Calculated properties

NCCN(a) → 2 CN(a) over Ru(0001)
functional: optB88-vdW//rev-vdW-DF2
remark: the same calculation in rev-vdW-DF2 missed its lab check
activation barrier from the adsorbed reactant: 0.54 eV

dissociation of adsorbed MoCl4 into adsorbed MoCl3 and Cl on H-precovered Mo(110) (5.3 H atoms per nm²), A = 1.12 nm²
functional: RPBE//rev-vdW-DF2
remark: it may split as it lands; the barrier may be too low, as DFT didn't follow the whole path
activation barrier from the adsorbed reactant: 0.33 eV